DFT results

Task: estimate the PBEsol result for Cu3Co (Pmmm).
Answer: E_f 0.13 eV/atom

Task: estimate the r2SCAN-L result for O7Sb2Zn2 (C2/m).
Answer: E_f -1.39 eV/atom

Q: What does LDA give for In2AlBP4 (Amm2) (remark: doubtful: it includes the strain energy of another functional's geometry)?
A: The E_f is -0.13 eV/atom.

Q: What does HSE06 give for Mg3PbSe6Zn2 (Cm)?
A: The E_f is -1.02 eV/atom.

Q: What does SevenNet-0 (machine-learned potential) give for Ca3Al2GaSi2TaO14 (C2)?
A: The E_f is -2.95 eV/atom.

Task: estimate the PBEsol result for CGe3SiSn3 (Amm2).
Answer: E_f 0.46 eV/atom

Task: estimate the AM05 result for LiNO4Zn (I-4).
Answer: E_f -0.97 eV/atom

Q: What does LDA give for ZrN (zirconium nitride) (P63/mmc)?
A: The E_f is -2.16 eV/atom.
In the lab, ZrN (Fm-3m) shows a formation enthalpy of -87 kcal/mol (298 K).